Calculated properties

formula & symmetry & functional & B$_{0}$ [GPa] \\
\hline
Heusler ScAu$_{2}$In & - & DFT-PBEsol & 121 \\
Sc2Au3 & I4/mmm & DFT-r2SCAN & 123 \\
Ga$_{27}$As$_{26}$Se & F$\bar{4}$3m, No. 216 & DFT-r2SCAN & 67 \\
RuSi31 & I-43m & DFT-r2SCAN & 98 \\
HfSi$_{31}$ & I$\bar{4}$3m, No. 217 & DFT-r2SCAN & 92 \\
Ca15MnS16 & Im-3m & DFT-r2SCAN & 63 \\
HfCu$_{2}$Zn & Fm$\bar{3}$m, No. 225 & r²SCAN+rVV10 & 150 \\
ordered Ba$_{0.0625}$Ca$_{0.9375}$S & Im$\bar{3}$m, No. 229 & DFT-r2SCAN & 60 \\
ScAuSi & P$\bar{6}$m2, No. 187 & DFT-r2SCAN & 125 \\